Q: What does RPBE on rescaled r²SCAN geometries give for the substitutional-interstitial Cu-H pair (Cu on the Ru site) in Ru (space group P63/mmc) (supercell of 96 sites, pair distance 3.28 Å, 3 shared host neighbours, H with 6 neighbouring Ru) (remark: not checked against measurements)?
A: The pair binding energy (positive when binding is favorable) is 0.041 eV.